Simulation summary

r2SCAN+U gives Rb2MgCrF6 (P4/mbm, no. 127) a ρ of 4.21 g/cm³ and a decomposition energy ΔEd (compound minus competing phases) of 33 meV atom⁻¹.
DFT (r2SCAN) predicts that BaLaMgRuO6 (Pc, no. 7) has a ρ of 6.50 g/cm³, a decomposition energy ΔEd (compound minus competing phases) of 14 meV atom⁻¹ and an E_coh per atom of 5.76 eV per atom.